Q: What does MS2 give for ZnO?
A: The G_iso is 41.7 GPa, the polycrystalline Young's modulus E is 115 GPa, the isotropic Poisson's ratio is 0.375, the C11 is 214 GPa, the C12 is 131 GPa and the C13 is 116 GPa.
As measured, ZnO (P63mc) has a shear modulus of 44.2 GPa, a Young's modulus of 125 GPa (ceramic, approximate, extrapolated to zero porosity, ultrasonic velocity), a Poisson's ratio of 0.357 (zincite, polycrystal, 298 K, 99% dense, ultrasonic interferometry), a C11 of 209.7 GPa (zincite, single crystal, 298 K), a C12 of 121.1 GPa (zincite, single crystal, 298 K) and a C13 of 106.1 GPa (hexagonal).

Task: estimate the revPBE+D3 result for CsCl-type CsI [Pm-3m].
Answer: G_iso 6.74 GPa, polycrystalline Young's modulus E 16.6 GPa, isotropic Poisson's ratio 0.230, C11 21.5 GPa, C12 4.6 GPa and C13 4.6 GPa
Experiment gives it a shear modulus of 7.4 GPa (298 K, Hill average of single-crystal elastic constants, ultrasonic), a Young's modulus of 18 GPa (cubic, 293 K, polycrystal average from single-crystal data), a Poisson's ratio of 0.258 (CsCl type, 298 K, Hill average of measured single-crystal constants, ultrasonic pulse), a C11 of 24.6 GPa (B2, single crystal, 298 K) and a C12 of 6.6 GPa (293 K).